Calculated properties

Ba2Mn2FeCoP4 (space group C222) by PBEsol+SOC (remark: doubtful: it includes the strain energy of another functional's geometry) → energy of mixing from BaMnCoP2 and BaMnFeP2 in the I-4m2 structure -57.08 meV/atom